DFT results

Compound, Symmetry, Functional, Remark, Lattice parameter a [Å], Crystal density [g/cm3], Mean nearest-neighbour distance [Å], Minimum first-shell distance around Cr [Å], Maximum distance from Cr to its first-shell neighbors [Å]
VCrMnGe, F-43m, PBEsol, doubtful, 5.760, 8.011, 2.494, 2.494, 2.494